Computed values

We ran r²SCAN on a (210)-oriented surface of NiNbAs (Pnma, No. 62) (outermost layer As, subsurface Nb) and found that its surface energy is 1.49 J/m2.